First-principles data

| Formula | Method | Remark | Result |
|---|---|---|---|
| diffusion of germanium atoms through the body-centred cubic molybdenum lattice | r2SCAN | this method missed its lab check | diffusion activation energy Q, including any defect formation 4.20 eV |
| GB diffusion of Mn in the Σ5 (310)[001] symmetric tilt GB of fcc Cu | RPBE | the same calculation in r2SCAN missed its lab check | activation enthalpy of diffusion in the [001] direction, including any defect formation enthalpy 1.19 eV; activation enthalpy of diffusion in the [1-30] direction, including any defect formation enthalpy 1.29 eV; change in diffusion activation energy from bulk to boundary (direction of lowest activation energy) -0.46 eV; Q_gb,min − Q_bulk + E_seg -0.83 eV |